DFT results

monoclinic (P21/c) ZrO2 with Ti on 6.25% of the cation sites, clamped to the polar phase's (001) plane at +1% biaxial strain, in its own lowest orientation, one quasi-random Zr30Ti2O64 cell; DFT (PBEsol) (remark: not checked against measurements); mean static relative permittivity at constant strain 22.8; out-of-plane static dielectric constant (constant strain, long axis parallel to the film normal, twofold axis perpendicular to it) 18.3; tr(ε∞)/3 5.46; smallest principal component of the clamped static dielectric tensor 17.9; ε2^S (static, ε1^S ≤ ε2^S ≤ ε3^S, principal values) 24.8; largest eigenvalue of the static dielectric tensor at fixed strain 25.7
monoclinic (P21/c) HfO2 with In on 6.25% of the cation sites and Nb on 6.25% of the cation sites, stress-free, one quasi-random Hf28In2Nb2O64 cell; r2SCAN+rVV10; mean static relative permittivity at constant strain 18.3; smallest principal component of the clamped static dielectric tensor 14.8; ε2^S (static, ε1^S ≤ ε2^S ≤ ε3^S, principal values) 19.2; largest eigenvalue of the static dielectric tensor at fixed strain 20.7
monoclinic P21/c Hf0.75Zr0.25O2, no applied stress, one SQS realization with cell contents Hf24Zr8O64; DFT-LDA; mean static relative permittivity at constant strain 18.0; smallest principal component of the clamped static dielectric tensor 14.6; ε2^S (static, ε1^S ≤ ε2^S ≤ ε3^S, principal values) 18.6; largest eigenvalue of the static dielectric tensor at fixed strain 20.7
periodic anatase TiO2/HfO2 (100) heterostructure, 1 and 1 cation planes in turn, stress-free, space group P21/m, the ideal anatase cell's axes, single domain at 0 K and fixed strain; DFT-LDA (remark: the same calculation in r2SCAN+rVV10 missed its lab check); orientationally averaged static dielectric constant 28.5; static dielectric constant perpendicular to the layers 26.4; zero-frequency relative permittivity along a 26.7; static κ along the b axis 41.8; static permittivity parallel to the c axis 16.8
perovskite SrTiO3 with 4 Sr replaced by Ba in a supercell of 8 formula units, one quasi-random cell, (001) film at +3% biaxial strain, space group Ama2, pseudocubic axes a ≤ b, single domain at 0 K and fixed strain; DFT (PBEsol) (remark: the same calculation in r2SCAN+rVV10 missed its lab check; for one orientation of the dopants; the cell is polar, so this may be a frozen ferroelectric's response; omits the quantum motion that keeps real SrTiO3 non-polar); orientationally averaged static dielectric constant 48.0; through-thickness static relative permittivity 69.5; zero-frequency relative permittivity along a 37.3; static κ along the b axis 37.3; static permittivity parallel to the c axis 69.5
monoclinic P21/c ZrO2 with 6.25% cation-site Sr doping and 3.12% of O sites vacant for charge compensation, no applied stress, one SQS realization with cell contents Zr30Sr2O62; DFT-LDA; mean static relative permittivity at constant strain 19.7; smallest principal component of the clamped static dielectric tensor 16.7; ε2^S (static, ε1^S ≤ ε2^S ≤ ε3^S, principal values) 20.3; largest eigenvalue of the static dielectric tensor at fixed strain 22.1
cerium-doped tetragonal-phase Hf0.5Zr0.5O2 (P42/nmc), doping level 37.5% of cation sites, no applied stress, one SQS realization with cell contents Ce12Hf10Zr10O64; r2SCAN meta-GGA (remark: the same calculation in r2SCAN+rVV10 missed its lab check; the tetragonal cell is distorted, and is tetragonal only on average); mean static relative permittivity at constant strain 35.3; smallest principal component of the clamped static dielectric tensor 26.9; ε2^S (static, ε1^S ≤ ε2^S ≤ ε3^S, principal values) 38.1; largest eigenvalue of the static dielectric tensor at fixed strain 40.9
TiO2 (anatase, 8 f.u.) with 2 of the Ti sites occupied by Lu and 1 of the O sites vacant, most stable of the configurations tested, unstressed P1 structure, axes as in ideal anatase with a ≤ b, single-domain constant-strain values at 0 K; DFT (PBEsol) (remark: the same calculation in r2SCAN+rVV10 missed its lab check; the anatase cell is probably only metastable; the anatase cell is partly reconstructed); orientationally averaged static dielectric constant 20.3; zero-frequency relative permittivity along a 16.7; static κ along the b axis 23.4; static permittivity parallel to the c axis 20.7
anatase TiO2 with 1 Sc for Ti and 1 Sb for Ti in 8 formula units, lowest arrangement found, stress-free, space group Cm, the ideal anatase cell's axes a ≤ b, single domain at 0 K and fixed strain; DFT-LDA (remark: the same calculation in r2SCAN+rVV10 missed its lab check; functionals disagree over twofold along one direction; the cell is polar, so this may be a frozen ferroelectric's response); orientationally averaged static dielectric constant 47.4; zero-frequency relative permittivity along a 72.3; static κ along the b axis 49.4; static permittivity parallel to the c axis 20.7
tetragonal (P42/nmc) Hf0.5Zr0.5O2 with Y on 12.5% of the cation sites and compensating vacancies on 3.12% of the O sites, clamped to the polar phase's (001) plane at +2% biaxial strain, in its own lowest orientation, one quasi-random Hf14Zr14Y4O62 cell; DFT (PBEsol) (remark: the same calculation in r2SCAN+rVV10 missed its lab check; the tetragonal cell is distorted, and is tetragonal only on average); mean static relative permittivity at constant strain 31.7; static ε^S33 in the film frame, with the fourfold axis in the film plane 34.0; smallest principal component of the clamped static dielectric tensor 24.9; ε2^S (static, ε1^S ≤ ε2^S ≤ ε3^S, principal values) 33.9; largest eigenvalue of the static dielectric tensor at fixed strain 36.3
vacancy-compensated Ba-doped Pca2₁ Hf0.5Zr0.5O2, Ba on 3.12% of cation sites and vacancies on 1.56% of O sites, (001) epitaxial film, +2% biaxial strain, alloy modeled by one Zr16Hf15BaO63 SQS; DFT-LDA (remark: not checked against measurements); mean static relative permittivity at constant strain 25.4; through-thickness static dielectric constant at fixed strain 25.9; tr(ε∞)/3 5.30; clamped static relative permittivity along a (long axis) 22.2; εb at fixed strain (static) 28.0; static dielectric constant along the polar c axis at fixed strain 25.9
monoclinic P21/c Hf0.5Zr0.5O2 with 3.12% cation-site Mg doping and 1.56% of O sites vacant for charge compensation, Zr16Hf15MgO63 SQS supercell, one configuration, matched to the polar phase's (111) plane at +2% biaxial strain, own lowest-energy orientation; r2SCAN meta-GGA (remark: not checked against measurements); mean static relative permittivity at constant strain 19.8; static εzz at fixed strain, z along the film normal, the long axis at about 55° and the twofold axis at about 55° to z, and z within the obtuse angle 20.9; tr(ε∞)/3 4.78; smallest principal component of the clamped static dielectric tensor 16.6; ε2^S (static, ε1^S ≤ ε2^S ≤ ε3^S, principal values) 21.1; largest eigenvalue of the static dielectric tensor at fixed strain 21.8